Calculated properties

Sc$_{11}$Cu$_{12}$YSr$_{12}$Se$_{36}$ (C2/m) by DFT (r2SCAN) → cell volume per atom 22.9 A^3/atom
Rb2Hf3Te6 (C2/m) by DFT (PBEsol) → total magnetic moment per atom 0.00 μB/atom
GaNi$_8$As$_2$(123) (Immm), non-spin-polarized by r2SCAN+rVV10 → specific surface energy 1.80 J m⁻²
Pd$_8$Fe (I4/mmm) by DFT (r2SCAN) → total magnetic moment per atom 0.70 μB/atom
ZrZn2Sn (P4/mmm), (001) surface by DFT (r2SCAN) → specific surface energy 1.22 J m⁻²
AlCdCuS$_3$ (Cm), arsenic-on-sulfur substitution by the study of a defect (r2SCAN, along one configuration coordinate) → full width at half maximum of the defect emission at 300 K 0.22 eV
VMg$_2$O$_3$ (P$\bar{3}$m1) by r2SCAN+U → μ₀M (noncollinearity allowed) 0.00 T, energy of the FM state above the lowest magnetic order (collinear or noncollinear) 282 meV per magnetic atom
NiAs-type vanadium monophosphide(10$\bar{1}$1) (P6$_3$/mmc) by RPA, on RPBE's structures → adsorption energy of CO in the random phase approximation -2.29 eV
orthorhombic iridium monosilicide by DFT-LDA → total magnetic moment per atom 0.00 μB/atom
Ga$_2$InN$_3$ (Cmc2$_1$) by r2SCAN, for its lowest face → E$_{surf}$ 1.68 J m⁻², ionisation potential (IP) of the facet 5.61 eV
HfMn (Fd-3m) by DFT (r2SCAN) → D$_{calc}$ 11.03 g/cm3, energy relative to the most stable decomposition products 13 meV/atom, E$_{coh}$ 4.93 eV/atom, density of states at the Fermi level 0.72 per eV per atom
ZnSmCsTe$_3$ (Cmcm) by derived from HSE06, and from the study of doping limits (r2SCAN+rVV10, against HSE06's band edges) → doping-limit window width 2.02 eV